Q: What does PET-OMAD-S (machine-learned potential) give for TiGeO4 (space group I-4m2) (+1% biaxial strain parallel to (001))?
A: The energy relative to the unstrained cell is 1.904 meV/atom and the mean in-plane stress, positive in tension is 2.731 GPa.

Task: estimate the DFT-r2SCAN result for IrIn6 (space group P4/mmm) (at a pressure of 3 GPa).
Answer: lowest optical phonon at the zone centre (negative if imaginary) 27.73 cm⁻¹

Q: What does PBEsol+SOC give for LaYAuZn (space group F-43m) (remark: without LO-TO splitting)?
A: The highest zone-center phonon frequency is 131 cm⁻¹.

Q: What does rigid-ion Morse (force field) give for ilmenite-type ZnTiO3 (space group R-3) (+2.4% biaxial strain in the (0001) plane, other dimensions held)?
A: The energy relative to the unstrained cell is 16.07 meV/atom and the mean in-plane stress, positive in tension is 9.794 GPa.

Task: estimate the DFT-HSE06 result for LaZrCo2Sn2 (space group P-3m1).
Answer: volume 20.8 Å³ per atom

Task: estimate the DFT-r2SCAN result for RhNi2Ag3 (space group P4/mmm) (on the lattice of RhNi2Zn3) (remark: without LO-TO splitting).
Answer: highest zone-center phonon frequency 306 cm⁻¹

Task: estimate the DFT-r2SCAN result for Na2LaBiSeS3 (space group Pm).
Answer: formation energy -1.49 eV per atom

Task: estimate the DFT (LDA) result for Zr3S3Se2Te (space group P3m1) (-1.6% biaxial strain in the (0001) plane).
Answer: volume 22.5 Å³ per atom